First-principles data

| formula | case | theory | remark | ionization energy [eV] |
|---|---|---|---|---|
| SnSb2Te4 | nanosheet, in-plane ε_xx = ε_yy = +1.6% | LDA | - | 5.19 |
| AlCuI4 | nanosheet, in-plane ε_xx = ε_yy = -0.5% | PW91 | - | 4.82 |
| InS (indium(II) sulfide) | nanosheet, at the lattice parameters of InSe | PBE | - | 6.13 |
| CdZnF4 | sheet, +2.4% uniaxial strain along a shortest lattice vector | PBE+SOC | - | 8.63 |
| MgCdCl4 | sheet | r²SCAN+D3(BJ) | - | 8.29 |
| In6Se5S | nanosheet, ε_xx = +2%, other strain components zero, x ∥ shortest lattice vector | PBE+D3(BJ) | doubtful | 5.75 |
| MoWTe3S | sheet | WC | - | 4.92 |
| GaInSSe | nanosheet | PBE+D4 | - | 5.77 |
| GaTe | sheet, +3% uniaxial strain in its plane, at right angles to a shortest lattice vector | PBE | - | 5.26 |
| Mo3WO12 | nanosheet, in-plane ε_xx = ε_yy = -1% | r2SCAN | doubtful | 8.93 |
| GaInSe2 | nanosheet, in-plane ε_xx = ε_yy = +0.75% | PBEsol | doubtful | 6.02 |
| InAsSTe2 | nanosheet | PBE | doubtful | 5.69 |
| HfSe2 (hafnium(IV) selenide) | nanosheet | LDA | - | 5.57 |
| SnSiS2Se2 | nanosheet | PBEsol | doubtful | 6.08 |
| MoSe2 | sheet, +1% biaxial strain in its plane | r2SCAN | - | 5.62 |
| MoWTe4 | nanosheet, uniaxial ε = +3% along the shortest lattice translation | PBE | doubtful: the k-points may have missed a band edge, or a crossing of bands | 4.84 |
| Ge2SeTe | nanosheet, in-plane ε_xx = ε_yy = +3% | rev-vdW-DF2 | - | 4.86 |
| VReS4 | sheet, -1% biaxial strain in its plane | PBEsol | - | 5.73 |
| GeSb2SeTe3 | nanosheet | PW91 | doubtful | 4.98 |
| PtSe2 (platinum(IV) selenide) | nanosheet | PBEsol | - | 5.73 |
| WAsBr | nanosheet, in-plane ε_xx = ε_yy = +0.5% | PBEsol | doubtful | 5.95 |
| AuBr (gold monobromide) | nanosheet, in-plane ε_xx = ε_yy = +1% | PBE | - | 5.41 |
| ScGe2SbSe5 | nanosheet, in-plane ε_xx = ε_yy = -1.5% | HSE06 | doubtful | 4.75 |
| Cd2SSe | nanosheet, at the lattice parameters of Sn2SSe | HSE06 | - | 5.84 |
| GeSe (germanium monoselenide) | nanosheet, in-plane ε_xx = ε_yy = +2.25% | HSEsol | - | 5.42 |
| ZrHfS4 | nanosheet | HSE06@PBE | - | 6.84 |
| PdSeO3 (palladium(II) selenite) | nanosheet, in-plane ε_xx = ε_yy = -1.5% | PBEsol | - | 5.19 |
| WSeTe | nanosheet | LDA | doubtful | 4.72 |
| BAs (boron monoarsenide) | nanosheet | HSE06@PBE | - | 5.13 |
| ZrSe2 | sheet | PW91 | - | 5.70 |
| InSbSTe2 | sheet, on the lattice of BiSbSTe2 | PBE | doubtful | 6.20 |
| SnSSe | nanosheet, uniaxially strained in-plane by +1.5%, normal to a shortest lattice vector | PBEsol+D3(BJ) | doubtful | 6.42 |